Simulation summary

formula & space group & experiment & method & result \\
\hline
Cs$_{2}$OsONI$_{5}$ & #107 & - & r2SCAN+rVV10 & theoretical density 5.11 g/cm3; cohesive energy of the solid 3.36 eV per atom \\
K2TeI4 & P4/mmm & - & r2SCAN+rVV10 & theoretical density 3.89 g/cm3; E$_{compound}$ − E$_{competing}$ phases 50 meV/atom; cohesive energy of the solid 2.44 eV per atom \\
NaBaFeH7 & Pmn21 & - & r2SCAN & theoretical density 3.26 g/cm3; cohesive energy of the solid 2.74 eV per atom \\
PbBiO2Cl & Cmcm & density = 8.16 g/cm³ (perite) & r2SCAN+rVV10 & theoretical density 8.34 g/cm3; E$_{compound}$ − E$_{competing}$ phases -73 meV/atom; cohesive energy of the solid 4.03 eV per atom \\
Au$_{3}$TaTe$_{4}$ & #121 & - & r2SCAN+rVV10 & theoretical density 8.79 g/cm3; E$_{compound}$ − E$_{competing}$ phases 236 meV/atom; cohesive energy of the solid 3.69 eV per atom \\
CaNiSn & Pnma & - & r2SCAN & theoretical density 5.79 g/cm3; E$_{compound}$ − E$_{competing}$ phases 4 meV/atom; cohesive energy of the solid 3.83 eV per atom; DOS(E$_{F}$) 0.54 per eV per atom \\
BaTi2SnO6 & R3m & - & r2SCAN & theoretical density 5.78 g/cm3; E$_{compound}$ − E$_{competing}$ phases 78 meV/atom; cohesive energy of the solid 6.09 eV per atom \\
Mo$_{2}$B & #63 & Mo2B (tetragonal, I4/mcm): density = 9.26 g/cm³ & PBEsol & theoretical density 9.39 g/cm3; DOS(E$_{F}$) 0.42 per eV per atom \\
VO$_{2}$F & #12 & - & r2SCAN & theoretical density 3.24 g/cm3; E$_{compound}$ − E$_{competing}$ phases 8 meV/atom; cohesive energy of the solid 5.44 eV per atom \\
KAgBr$_{2}$ & #166 & - & optB86b-vdW & theoretical density 4.45 g/cm3; E$_{compound}$ − E$_{competing}$ phases 33 meV/atom \\
CaMg$_{2}$Pd$_{2}$ & #139 & - & r2SCAN & theoretical density 4.80 g/cm3; E$_{compound}$ − E$_{competing}$ phases 74 meV/atom; cohesive energy of the solid 3.31 eV per atom; DOS(E$_{F}$) 0.34 per eV per atom \\
La$_{2}$SiBr$_{2}$ & #12 & - & r2SCAN+rVV10 & theoretical density 4.91 g/cm3; E$_{compound}$ − E$_{competing}$ phases 58 meV/atom; cohesive energy of the solid 4.84 eV per atom; DOS(E$_{F}$) 0.38 per eV per atom \\